MgAg2TiS4 (space group I-42m) was studied in r²SCAN+D3(BJ), where its ΔE_f equals -1.03 eV atom⁻¹. Zn2SiO4 (space group Fd-3m) was studied in MACE-MPA-0 (machine-learned potential), where its ΔE_f equals -2.05 eV atom⁻¹. Measurements on Zn2SiO4 (R-3) find a formation enthalpy of -1636.7 kJ/mol (298 K).